Calculated properties

GGA-PBEsol predicts that the band of the C-C stretch of CH2 bonded to two C (mixed with the bend of CH bonded to two C and Ir; the 4th highest in wavenumber of 4 such; one mode per cell) at the reacting site after the step O-H* + Ir(EtCp)(cod) → O-Ir(cod)* + EtCpH (cod = 1,5-cyclooctadiene) on α-cristobalite SiO2(101) surface with 4.9 single silanol groups per nm² (1.6 nm² surface cell) (remark: not checked against measurements; another conformer than in r2SCAN+rVV10; the product may have lower forms; rough, from few k-points) has an IR intensity per cell summed over both in-plane directions of 0.3 km/mol.